Relaxed structures from a DFT study of a regular O atom near the interface of Si4O5N2 on Si(001)

They can include metastable forms and reference structures, such as a clean host or a free molecule. Learned potentials proposed many of the starting structures, and made any amorphous part.

A reaction's end (H7N22O54Si154, charge +1), relaxed in r2SCAN:
237
Lattice="11.5491 0 0 0 11.5491 0 -0.5436 -0.5228 28.8671" pbc="T T T"
O 10.911 7.297 0.166
O 0.397 11.348 0.299
O 3.306 11.323 0.325
Si 10.303 11.417 0.496
Si 9.297 3.845 0.567
O 5.153 6.023 0.588
Si 4.573 7.533 0.649
Si 4.948 11.252 0.623
Si 2.196 3.556 0.65
Si 5.197 3.282 0.821
Si 9.466 7.447 1.004
Si 2.273 7.584 1.009
Si 1.847 11.348 1.117
Si 9.561 1.788 1.807
O 5.553 8.068 1.839
Si 5.473 5.234 2.032
Si 1.792 5.523 2.017
Si 9.552 9.579 1.957
Si 5.487 1.456 2.132
Si 1.838 1.824 2.228
Si 9.377 5.514 2.228
Si 5.536 9.66 2.282
Si 1.818 9.418 2.373
Si 7.585 1.716 3.258
Si 11.353 1.854 3.406
Si 7.389 5.601 3.414
Si 11.403 5.554 3.423
Si 7.617 9.649 3.386
Si 3.649 5.555 3.498
Si 11.338 9.45 3.508
Si 3.698 1.72 3.625
Si 3.689 9.562 3.733
Si 7.497 3.644 4.729
Si 7.498 7.606 4.699
Si 7.583 -0.07 4.814
Si 11.355 7.494 4.806
Si 11.363 11.442 4.777
Si 3.7 3.682 4.908
Si 11.379 3.698 4.854
Si 3.7 7.507 4.864
Si 3.642 11.443 5.045
Si 9.407 7.526 6.13
Si 9.478 -0.113 6.188
Si 1.747 3.676 6.229
Si 5.644 3.666 6.209
Si 9.415 3.694 6.157
Si 1.738 7.526 6.175
Si 5.64 7.55 6.177
Si 1.668 11.428 6.246
Si 5.658 11.42 6.215
Si 5.649 5.62 7.544
Si 9.42 5.623 7.533
Si 1.714 9.465 7.523
Si 5.618 9.474 7.545
Si 9.445 9.471 7.505
Si 1.725 1.774 7.604
Si 5.626 1.761 7.587
Si 9.457 1.787 7.565
Si 1.747 5.623 7.568
Si 3.68 1.746 8.914
Si 7.537 1.751 8.935
Si 3.699 5.628 8.907
Si 7.534 5.625 8.941
Si 11.357 5.626 8.916
Si 3.649 9.489 8.864
Si 7.537 9.481 8.904
Si 11.364 9.472 8.891
Si 11.368 1.772 8.951
Si 3.658 7.589 10.248
Si -0.159 -0.175 10.294
Si 3.66 -0.174 10.276
Si 7.525 -0.167 10.313
Si -0.166 3.692 10.284
Si 3.682 3.672 10.251
Si 7.525 3.676 10.265
Si -0.169 7.578 10.265
Si 7.529 7.574 10.276
Si 9.443 3.637 11.602
Si 1.776 3.655 11.635
Si 5.598 3.677 11.614
Si 9.465 7.604 11.618
Si 5.579 7.656 11.606
Si 1.769 -0.178 11.684
Si 5.564 -0.169 11.656
Si 9.471 -0.184 11.655
Si 1.748 7.555 11.654
Si 9.493 5.608 12.829
Si 5.512 5.682 12.836
Si 9.492 1.733 13.012
Si 5.563 1.758 13.006
Si 1.75 5.582 12.965
Si 1.755 1.752 13.056
Si 1.8 9.457 13.079
Si 5.61 9.518 13.11
Si 9.451 9.485 13.075
Si 7.5 5.823 14.003
Si 7.522 1.64 14.313
Si -0.217 5.435 14.26
Si 3.689 5.678 14.324
Si -0.17 1.694 14.445
Si 3.681 1.791 14.443
Si -0.153 9.419 14.402
Si 3.709 9.461 14.526
Si 7.551 9.626 14.511
Si 7.614 3.818 15.075
Si -0.132 7.365 15.531
Si 7.541 7.549 15.594
Si 3.52 3.797 15.741
Si -0.186 -0.243 15.821
Si 3.725 -0.112 15.831
Si -0.248 3.601 15.843
H 6.261 3.652 15.928
Si 3.714 7.484 15.885
Si 7.624 -0.021 16.072
Si 9.114 3.856 16.778
Si 9.491 7.085 16.791
Si 1.665 6.893 16.949
Si 1.74 0.171 17.043
H 1.728 1.671 17.045
Si 5.387 4.53 16.972
Si 5.78 6.856 16.962
Si 1.663 4.39 17.101
Si 5.567 -0.037 17.319
N 9.273 5.428 17.425
Si 9.682 -0.037 17.49
O 8.223 2.791 17.726
O 1.352 7.863 18.24
O 5.364 10.118 18.222
N 5.618 1.365 18.421
O 6.002 3.977 18.391
N 9.762 7.635 18.425
O 10.21 1.144 18.535
O 6.297 6.985 18.512
O 9.477 10.235 18.47
Si 6.867 2.601 18.615
O 1.983 3.712 18.564
Si 9.692 6.009 18.966
Si 1.834 -0.055 19.38
Si 9.383 8.94 19.438
O 11.129 5.444 19.462
N 3.552 -0.104 19.62
O 3.409 8.668 19.561
Si 4.422 9.94 19.566
Si 1.799 8.379 19.704
Si 4.521 1.323 19.805
Si 7.137 7.068 19.909
Si 10.851 1.329 20.043
N 1.031 1.488 19.954
Si 1.909 3.037 20.048
N 7.794 8.67 20.025
O 7.407 2.315 20.097
N 8.475 5.92 20.134
N 1.18 9.992 20.072
N 3.472 2.526 20.581
O 1.353 7.098 20.682
O 7.551 -0.298 20.801
Si 0.435 5.703 20.83
O 10.369 9.024 20.773
O 5.406 9.705 20.823
O 10.586 -0.008 20.9
O 10.137 2.511 20.896
H 6.124 6.834 20.937
O 1.311 4.293 20.982
Si 7.011 9.75 21.085
Si 7.047 1.187 21.238
Si -0.113 10.2 21.198
N 5.366 1.169 21.343
Si 9.006 5.651 21.749
N 10.74 5.875 22.034
H 2.906 0.521 22.095
Si 3.879 1.616 22.091
O 8.612 4.16 22.231
Si 9.251 2.681 22.274
O 7.995 1.657 22.455
O 8.087 6.713 22.551
O 7.317 9.284 22.615
O 0.527 10.394 22.68
Si 7.224 7.828 23.332
O 5.637 7.442 23.368
O 10.18 2.454 23.561
O 3.952 2.055 23.655
Si 10.957 6.17 23.728
H 1.21 4.691 23.762
O 10.8 7.755 24.072
Si 1.005 10.905 24.176
H 7.072 4.38 24.342
N 0.857 5.466 24.31
O 3.224 8.104 24.335
O 2.516 -0.057 24.369
O 9.634 5.543 24.451
O 0.058 0.572 24.64
Si 4.702 7.522 24.69
Si 3.581 1.046 24.926
Si 10.484 1.682 24.949
N 7.834 7.756 24.928
N 0.875 9.495 25.129
N 7.104 4.959 25.169
Si 8.379 6.09 25.325
Si 10.902 8.766 25.347
O 4.915 0.277 25.424
O 4.596 6.035 25.37
O 9.787 9.928 25.425
Si 2.195 8.513 25.544
O 9.202 0.935 25.597
N 5.375 8.626 25.825
O 10.992 2.807 25.978
Si 1.347 5.557 25.967
Si 7.056 8.839 26.044
N 7.271 10.56 26.025
O 3.025 1.958 26.138
Si 5.726 5.152 26.166
O 1.805 7.087 26.211
Si 8.898 11.027 26.239
O 2.475 4.478 26.396
Si 5.933 -0.074 26.657
O 10.874 7.925 26.722
O 2.956 9.39 26.656
N 5.094 3.678 26.792
N 8.867 6.16 26.947
Si 3.4 3.295 27.016
N 0.004 5.267 27.013
Si 4.45 9.109 27.175
O 6.493 1.306 27.301
Si -0.396 3.628 27.353
O 6.288 6.043 27.415
Si 10.456 6.52 27.428
O 7.453 8.388 27.56
O 9.229 11.021 27.831
Si 6.08 2.76 27.925
N 5.1 10.545 27.883
Si 7.621 6.8 27.951
O 0.724 2.834 28.195
O 4.371 7.895 28.223
O 9.893 3.607 28.331
O 7.432 3.455 28.475
H 1.208 7.308 28.522
N 3.19 2.989 28.731

A reaction's end (H7N22O54Si154, charge +1), relaxed in HSE06:
237
Lattice="11.5491 0 0 0 11.5491 0 -0.5436 -0.5228 28.8671" pbc="T T T"
O 10.914 7.287 0.166
O 0.388 11.35 0.325
O 3.298 11.316 0.343
Si 10.297 11.417 0.518
Si 9.298 3.832 0.574
O 5.147 6.028 0.611
Si 4.938 11.247 0.633
Si 2.196 3.56 0.658
Si 4.569 7.537 0.675
Si 5.181 3.288 0.828
Si 9.472 7.443 1.002
Si 2.269 7.58 1.036
Si 1.841 11.347 1.134
Si 9.561 1.786 1.827
O 5.547 8.07 1.863
Si 5.462 5.235 2.048
Si 1.795 5.518 2.039
Si 9.55 9.574 1.968
Si 5.476 1.458 2.136
Si 1.839 1.827 2.238
Si 9.376 5.511 2.229
Si 5.527 9.661 2.299
Si 1.811 9.418 2.39
Si 7.577 1.716 3.265
Si 11.353 1.857 3.417
Si 7.387 5.598 3.422
Si 11.399 5.552 3.432
Si 7.613 9.647 3.394
Si 3.644 5.558 3.519
Si 11.331 9.449 3.522
Si 3.695 1.72 3.637
Si 3.681 9.563 3.748
Si 7.491 3.642 4.736
Si 7.492 7.604 4.706
Si 7.577 -0.07 4.82
Si 11.348 7.491 4.814
Si 11.356 11.445 4.783
Si 3.695 3.681 4.921
Si 11.373 3.698 4.864
Si 3.691 7.51 4.881
Si 3.634 11.444 5.059
Si 9.4 7.526 6.136
Si 9.471 -0.11 6.192
Si 1.74 3.677 6.238
Si 5.64 3.665 6.218
Si 9.407 3.693 6.163
Si 1.725 7.528 6.188
Si 5.636 7.551 6.186
Si 5.653 11.419 6.222
Si 1.655 11.429 6.254
Si 9.411 5.622 7.537
Si 1.694 9.47 7.534
Si 9.438 9.473 7.506
Si 1.713 1.774 7.611
Si 5.62 1.759 7.593
Si 9.448 1.787 7.57
Si 1.735 5.623 7.576
Si 5.641 5.621 7.55
Si 5.612 9.476 7.553
Si 3.67 1.744 8.914
Si 7.531 1.752 8.941
Si 3.689 5.629 8.908
Si 7.527 5.626 8.944
Si 11.345 5.625 8.922
Si 3.636 9.492 8.861
Si 7.536 9.485 8.908
Si 11.345 9.478 8.906
Si 11.356 1.772 8.957
Si 3.669 3.67 10.246
Si 3.643 7.595 10.24
Si -0.181 -0.166 10.312
Si 3.649 -0.176 10.277
Si 7.524 -0.165 10.317
Si -0.181 3.691 10.288
Si 7.513 3.677 10.267
Si -0.186 7.576 10.272
Si 7.528 7.576 10.275
Si 5.56 -0.174 11.647
Si 9.428 3.638 11.607
Si 1.762 3.654 11.629
Si 5.583 3.68 11.607
Si 9.454 7.596 11.634
Si 5.568 7.673 11.583
Si 1.757 -0.179 11.685
Si 9.453 -0.163 11.686
Si 1.736 7.556 11.65
Si 9.463 5.595 12.845
Si 5.487 5.702 12.8
Si 5.54 1.75 12.991
Si 1.742 5.581 12.957
Si 1.742 1.753 13.051
Si 9.44 1.764 13.051
Si 1.795 9.454 13.077
Si 5.61 9.517 13.105
Si 9.447 9.484 13.076
Si 7.46 5.783 13.99
Si -0.224 5.439 14.255
Si 3.684 5.681 14.301
Si -0.185 1.686 14.438
Si 7.461 1.668 14.355
Si 3.67 1.799 14.43
Si -0.157 9.412 14.403
Si 3.708 9.456 14.516
Si 7.553 9.607 14.508
Si 7.142 3.826 15.175
H 8.697 4.003 15.474
Si -0.115 7.355 15.539
Si 7.53 7.522 15.577
Si 3.648 3.807 15.724
Si -0.183 -0.246 15.817
Si 3.724 -0.111 15.809
Si -0.13 3.596 15.827
Si 3.744 7.477 15.864
Si 7.612 -0.039 16.058
Si 5.617 4.486 16.842
Si 9.491 7.078 16.772
Si 9.309 3.824 16.898
Si 1.707 6.89 16.933
Si 1.747 0.186 17.024
H 1.727 1.686 17.007
Si 5.787 6.829 16.963
Si 1.781 4.394 17.082
Si 5.563 -0.047 17.3
N 9.288 5.415 17.441
Si 9.681 -0.032 17.479
O 8.25 2.772 17.602
O 1.397 7.845 18.233
O 5.364 10.12 18.211
N 5.63 1.364 18.382
O 6.072 3.956 18.352
N 9.742 7.646 18.402
O 10.215 1.149 18.527
O 6.298 6.989 18.512
O 9.47 10.243 18.455
Si 6.9 2.577 18.551
O 2.021 3.716 18.554
Si 9.697 6.039 18.976
Si 1.852 -0.044 19.36
Si 9.38 8.952 19.423
O 11.132 5.477 19.465
N 3.569 -0.085 19.597
O 3.427 8.682 19.568
Si 4.434 9.957 19.559
Si 1.823 8.383 19.694
Si 4.54 1.344 19.771
N 1.049 1.498 19.931
Si 7.139 7.076 19.904
Si 10.875 1.33 20.031
O 7.497 2.252 20.001
Si 1.93 3.047 20.037
N 7.8 8.675 20.024
N 1.201 9.999 20.05
N 8.485 5.942 20.14
N 3.485 2.527 20.572
O 1.367 7.113 20.679
O 10.387 9.034 20.739
O 7.578 -0.312 20.815
Si 0.448 5.721 20.828
O 5.416 9.731 20.816
O 10.616 -0.007 20.882
O 10.174 2.507 20.9
H 6.129 6.847 20.939
O 1.32 4.307 20.958
Si 7.016 9.747 21.088
Si 7.087 1.188 21.187
Si -0.09 10.2 21.176
N 5.409 1.212 21.288
Si 9.019 5.666 21.751
N 10.754 5.896 22.035
H 2.99 0.482 22.073
Si 3.923 1.611 22.066
O 8.646 4.165 22.209
Si 9.274 2.685 22.265
O 8.005 1.682 22.411
O 8.082 6.707 22.556
O 7.308 9.271 22.614
O 0.541 10.385 22.663
Si 7.216 7.821 23.334
O 5.631 7.437 23.375
O 3.987 2.038 23.633
O 10.168 2.443 23.573
Si 10.958 6.178 23.732
H 1.213 4.702 23.757
O 10.801 7.756 24.091
Si 1.008 10.899 24.161
O 2.508 -0.039 24.348
N 0.85 5.463 24.314
O 3.229 8.091 24.345
H 7.08 4.372 24.357
O 9.629 5.551 24.439
O 0.045 0.554 24.621
Si 4.706 7.514 24.702
Si 3.591 1.045 24.908
N 7.823 7.754 24.93
Si 10.482 1.666 24.954
N 0.884 9.493 25.122
N 7.111 4.958 25.177
Si 8.379 6.096 25.322
O 4.906 0.258 25.425
O 4.61 6.03 25.381
Si 10.912 8.765 25.363
Si 2.196 8.501 25.547
O 9.787 9.914 25.464
O 9.207 0.917 25.61
N 5.372 8.619 25.839
O 11 2.78 25.988
Si 1.343 5.549 25.969
N 7.267 10.556 26.042
O 3.045 1.971 26.113
Si 7.051 8.835 26.052
Si 5.739 5.15 26.178
O 1.801 7.077 26.21
Si 8.895 11.018 26.265
O 2.473 4.474 26.393
Si 5.918 -0.084 26.664
O 10.898 7.918 26.733
O 2.953 9.37 26.664
N 5.098 3.682 26.804
N 8.877 6.17 26.94
Si 3.404 3.297 27.012
N -0.001 5.253 27.01
Si 4.445 9.099 27.19
O 6.463 1.299 27.307
Si -0.403 3.616 27.356
O 6.304 6.033 27.427
Si 10.464 6.516 27.431
O 7.453 8.382 27.562
Si 6.069 2.753 27.936
Si 7.634 6.799 27.948
N 5.088 10.538 27.892
O 9.219 11.022 27.856
O 0.709 2.84 28.218
O 4.366 7.898 28.249
O 9.876 3.592 28.32
O 7.423 3.425 28.501
H 1.211 7.287 28.544
N 3.183 2.991 28.725

A reaction's end (H7N22O54Si154, charge +1), relaxed in HSE06:
237
Lattice="11.5491 0 0 0 11.5491 0 -0.5436 -0.5228 28.8671" pbc="T T T"
O 10.911 7.288 0.161
O 3.298 11.319 0.339
O 0.39 11.353 0.322
Si 10.299 11.417 0.518
Si 9.297 3.833 0.574
O 5.15 6.032 0.609
Si 4.938 11.25 0.629
Si 2.193 3.565 0.663
Si 4.571 7.539 0.673
Si 5.18 3.292 0.83
Si 9.471 7.447 1.002
Si 2.272 7.584 1.038
Si 1.843 11.352 1.132
Si 9.565 1.788 1.827
O 5.553 8.076 1.854
Si 5.466 5.241 2.047
Si 1.796 5.524 2.041
Si 9.556 9.576 1.97
Si 5.48 1.461 2.134
Si 1.842 1.829 2.239
Si 9.38 5.514 2.228
Si 5.533 9.666 2.295
Si 1.816 9.424 2.391
Si 7.582 1.72 3.264
Si 11.358 1.86 3.419
Si 7.392 5.603 3.421
Si 11.402 5.558 3.434
Si 7.618 9.652 3.393
Si 3.649 5.564 3.518
Si 11.338 9.454 3.525
Si 3.7 1.725 3.636
Si 3.688 9.569 3.746
Si 7.498 3.648 4.735
Si 7.5 7.61 4.705
Si 7.585 -0.064 4.819
Si 11.356 7.496 4.817
Si 11.366 11.449 4.787
Si 3.703 3.687 4.92
Si 11.38 3.704 4.865
Si 3.7 7.516 4.879
Si 3.643 11.45 5.057
Si 9.407 7.532 6.137
Si 9.479 -0.104 6.192
Si 1.749 3.685 6.237
Si 5.648 3.673 6.217
Si 9.415 3.7 6.162
Si 1.737 7.534 6.189
Si 5.644 7.557 6.185
Si 5.662 11.428 6.22
Si 1.669 -0.113 6.256
Si 9.421 5.63 7.538
Si 1.713 9.475 7.534
Si 5.622 9.484 7.548
Si 9.447 9.48 7.505
Si 1.727 1.783 7.611
Si 5.631 1.768 7.591
Si 9.457 1.795 7.569
Si 1.749 5.629 7.578
Si 5.652 5.628 7.551
Si 3.684 1.757 8.916
Si 7.541 1.762 8.939
Si 3.703 5.635 8.913
Si 7.537 5.633 8.945
Si 11.356 5.634 8.921
Si 3.655 9.498 8.866
Si 7.543 9.493 8.904
Si 11.36 9.488 8.898
Si 11.368 1.783 8.954
Si 3.668 7.599 10.248
Si -0.168 -0.158 10.303
Si 3.665 -0.163 10.275
Si 7.529 -0.157 10.313
Si -0.169 3.7 10.287
Si 3.691 3.68 10.257
Si 7.527 3.684 10.269
Si -0.169 7.59 10.265
Si 7.537 7.587 10.272
Si 9.442 3.65 11.607
Si 1.776 3.665 11.627
Si 5.607 3.688 11.624
Si 1.753 7.569 11.643
Si 9.468 7.615 11.619
Si 5.592 7.661 11.603
Si 1.77 -0.165 11.676
Si 5.571 -0.157 11.652
Si 9.463 -0.152 11.671
Si 9.489 5.62 12.827
Si 5.551 5.696 12.842
Si 1.773 5.598 12.947
Si 1.754 1.76 13.047
Si 5.567 1.76 13.008
Si 9.449 1.765 13.04
Si 1.809 9.471 13.068
Si 5.615 9.527 13.097
Si 9.455 9.502 13.065
Si 7.533 5.78 14.038
Si -0.2 5.47 14.225
Si 3.708 5.679 14.299
Si -0.182 1.714 14.423
Si 7.49 1.714 14.37
Si 3.679 1.814 14.427
Si -0.146 9.429 14.388
Si 3.716 9.456 14.513
Si 7.556 9.622 14.493
Si 7.326 3.848 15.272
Si -0.109 7.38 15.525
Si 7.542 7.557 15.581
Si 3.62 3.81 15.732
Si -0.173 -0.224 15.801
Si 3.728 -0.103 15.798
Si -0.211 3.635 15.791
Si 3.747 7.474 15.86
Si 7.599 -0.029 16.046
Si 9.13 3.967 16.642
Si 5.63 4.468 16.767
Si 9.502 7.13 16.772
Si 5.794 6.816 16.94
Si 1.703 6.886 16.918
Si 1.752 0.186 17.018
H 1.735 1.686 17.029
Si 1.726 4.389 17.059
Si 5.552 -0.045 17.307
Si 9.668 -0.09 17.444
N 9.299 5.471 17.399
O 8.368 2.781 17.844
O 1.392 7.833 18.226
O 5.347 10.124 18.219
H 9.087 2.167 18.262
O 6.09 3.972 18.313
N 5.602 1.357 18.42
N 9.772 7.655 18.417
O 1.972 3.708 18.538
O 6.296 6.979 18.496
O 9.513 10.24 18.485
O 10.078 1.178 18.553
Si 6.823 2.589 18.632
Si 9.699 6.032 18.948
Si 1.827 -0.071 19.349
Si 9.388 8.939 19.444
O 11.12 5.45 19.458
N 3.539 -0.11 19.614
O 3.414 8.664 19.574
Si 4.417 9.938 19.563
Si 1.809 8.361 19.688
Si 4.499 1.315 19.799
N 1.008 1.482 19.91
Si 7.136 7.072 19.884
Si 1.896 3.04 20.016
N 7.795 8.678 20.015
N 1.179 9.977 20.045
Si 10.849 1.314 20.06
O 7.413 2.275 20.081
N 8.483 5.936 20.119
N 3.446 2.513 20.569
O 1.351 7.094 20.674
O 7.543 -0.304 20.836
Si 0.43 5.704 20.82
O 10.373 9.014 20.777
O 5.404 9.714 20.816
O 10.595 -0.038 20.87
O 10.121 2.478 20.912
H 6.13 6.845 20.922
O 1.296 4.286 20.957
Si 7.004 9.738 21.087
Si 7.026 1.176 21.25
Si -0.096 10.178 21.186
N 5.348 1.182 21.33
Si 9.007 5.66 21.735
N 10.739 5.882 22.029
H 2.896 0.511 22.087
Si 3.859 1.614 22.083
O 8.621 4.162 22.203
Si 9.232 2.679 22.288
O 7.96 1.678 22.459
O 8.074 6.703 22.542
O 7.301 9.264 22.611
O 0.542 10.393 22.663
Si 7.209 7.811 23.329
O 5.624 7.429 23.37
O 3.944 2.046 23.645
O 10.147 2.439 23.578
H 1.211 4.706 23.749
Si 10.946 6.171 23.726
O 10.791 7.751 24.081
Si 1.003 10.897 24.169
N 0.84 5.459 24.309
O 3.222 8.087 24.34
O 2.503 -0.047 24.365
H 7.065 4.375 24.351
O 9.618 5.545 24.435
O 0.039 0.555 24.617
Si 4.7 7.51 24.699
Si 3.579 1.045 24.924
N 7.816 7.749 24.924
Si 10.476 1.663 24.96
N 0.875 9.485 25.117
N 7.103 4.954 25.176
Si 8.372 6.091 25.321
O 4.906 0.267 25.421
O 4.604 6.028 25.38
Si 10.902 8.758 25.356
Si 2.191 8.497 25.543
O 9.782 9.911 25.457
O 9.203 0.913 25.616
N 5.366 8.619 25.832
O 10.997 2.778 25.988
Si 1.337 5.545 25.965
Si 7.045 8.833 26.045
N 7.263 10.554 26.037
O 3.036 1.963 26.134
Si 5.732 5.148 26.179
O 1.797 7.072 26.206
Si 8.891 11.011 26.266
O 2.467 4.469 26.387
Si 5.917 -0.082 26.661
O 10.891 7.912 26.724
O 2.948 9.37 26.657
N 5.093 3.68 26.804
N 8.871 6.166 26.938
Si 3.399 3.298 27.019
N -0.006 5.251 27.006
Si 4.44 9.1 27.184
O 6.463 1.299 27.305
Si -0.406 3.615 27.358
O 6.299 6.033 27.425
Si 10.459 6.512 27.427
O 7.449 8.381 27.555
Si 6.066 2.752 27.938
Si 7.63 6.799 27.948
N 5.083 10.539 27.886
O 9.218 11.012 27.855
O 0.707 2.843 28.222
O 4.361 7.898 28.242
O 9.87 3.593 28.315
O 7.42 3.424 28.503
H 1.213 7.291 28.546
N 3.18 2.999 28.731
